Within r2SCAN+rVV10, the (20-1) surface of Sn4SeS3 (space group P-1) is found to have a specific surface energy of 0.40 J m-2.

Within r2SCAN meta-GGA, the (210) facet of SmPtGe (space group Pnma) is found to have a specific surface energy of 1.27 J m-2.

The (0001) facet of ilmenite sodium metaantimonate (space group R-3) was studied in r2SCAN meta-GGA, where its specific surface energy equals 0.35 J m-2.

The (211) surface of Sr8Ni (space group Fm-3m) was studied in r2SCAN meta-GGA (remark: perhaps lowered by a distortion), where its specific surface energy equals 0.39 J m-2.

The (021) facet of SrVS3 (space group Cmc2_1) was studied in r2SCAN meta-GGA, where its specific surface energy equals 0.55 J m-2.

Within r2SCAN meta-GGA, the (10-11) facet of CeGaSbO6 (space group P312) (remark: may be polar) is found to have a specific surface energy of 1.14 J m-2.

Within r2SCAN meta-GGA, the (331) surface of Ga7AlP8 (space group F-43m) (remark: may be polar) is found to have a specific surface energy of 1.20 J m-2.

The (110) facet of RbAu3Cd5 (space group Cmcm) was studied in r2SCAN meta-GGA, where its specific surface energy equals 0.56 J m-2.

Within r2SCAN meta-GGA, the (40-3) facet of Fe8Al2Si (space group C2/m) is found to have a specific surface energy of 2.14 J m-2.

The (001) facet of Ba3MoO6 (space group P2_1/c) was studied in r2SCAN meta-GGA, where its specific surface energy equals 0.62 J m-2.

The (102) facet of Li2MgGeTe4 (space group I-4) was studied in r2SCAN+rVV10, where its specific surface energy equals 0.49 J m-2.

The (100) facet of GeBrF3 (space group Cmc2_1) was studied in r2SCAN+rVV10, where its specific surface energy equals 0.10 J m-2.

Within r2SCAN meta-GGA, the (01-12) facet of PdTe5 (space group P-3m1) is found to have a specific surface energy of 0.15 J m-2.

Within r2SCAN meta-GGA, the (201) surface of W3B2 (space group P4/mbm) is found to have a specific surface energy of 2.83 J m-2.

The (102) surface of CaGa2SnAs4 (space group I-42m) was studied in r2SCAN+rVV10, where its specific surface energy equals 0.62 J m-2.

The (0001) facet of CaNi3 (space group R-3m) was studied in r2SCAN+rVV10, where its specific surface energy equals 1.43 J m-2.

Within r2SCAN meta-GGA, the (100) facet of TaRuSb (space group F-43m) is found to have a specific surface energy of 2.29 J m-2.

Within r2SCAN meta-GGA, the (11-22) facet of LaPt2B (space group P6_222) is found to have a specific surface energy of 1.40 J m-2.

Within r2SCAN meta-GGA, the (112) surface of Pd2Ga (space group Pnma) is found to have a specific surface energy of 1.51 J m-2.

The (110) facet of Ti3WN6 (space group Cmc2_1) was studied in r2SCAN meta-GGA, where its specific surface energy equals 0.71 J m-2.

Within r2SCAN meta-GGA, the (102) surface of NaAgGa6 (space group P4/mmm) is found to have a specific surface energy of 0.73 J m-2.

The (100) facet of Li5Mg2Ag5 (space group C2/m) was studied in r2SCAN meta-GGA, where its specific surface energy equals 0.79 J m-2.

Within r2SCAN+rVV10, the (110) facet of In2Te2S (space group Imm2) is found to have a specific surface energy of 0.45 J m-2.

Within r2SCAN+rVV10, the (001) facet of ordered Mg0.2Hg0.4Cd0.4Te (space group I-4m2) is found to have a specific surface energy of 0.23 J m-2.

Within r2SCAN meta-GGA, the (0001) facet of TbScAgGa3 (space group P3m1) is found to have a specific surface energy of 1.32 J m-2.

The (11-2) facet of CuCdAlS3 (space group Cm) was studied in r2SCAN meta-GGA, where its specific surface energy equals 0.57 J m-2.

Within r2SCAN meta-GGA, the (11-23) facet of La2Pd3Si (space group R-3m) is found to have a specific surface energy of 0.92 J m-2.

Within r2SCAN+rVV10, the (110) surface of cubic BaCl2 (space group Fm-3m) is found to have a specific surface energy of 0.37 J m-2.

The (101) facet of SrRh2B2 (space group Fddd) was studied in r2SCAN meta-GGA, where its specific surface energy equals 1.43 J m-2.

The (112) facet of URuSi (space group Pnma) was studied in r2SCAN meta-GGA, where its specific surface energy equals 1.69 J m-2.

The (131) facet of TiTa5C6 (space group C2/m) was studied in r2SCAN meta-GGA, where its specific surface energy equals 1.78 J m-2.

The (211) surface of Ti2PtGa (space group P4/mmm) was studied in r2SCAN meta-GGA, where its specific surface energy equals 1.86 J m-2.